DFT results

Q: What does r2SCAN give for cubic LiNa3F4 (space group Pm-3m)?
A: The atomic volume is 11.3 Å3/atom.

Q: What does the study of adsorption in BEEF-vdW (on RPBE's structures) give for the (10-10) surface of Ag3In (space group P63/mmc) (slab: large)?
A: The BEEF-vdW error estimate for E_ads(S) is 0.15 eV.

Q: What does r²SCAN+rVV10 give for Zn4CrN4S (space group I-4)?
A: The magnetization M is 0.00 μB/atom.

Q: What does r2SCAN give for tetragonal MgLiSbO4 (space group I-42d)?
A: The heat of formation is -2.17 eV/atom.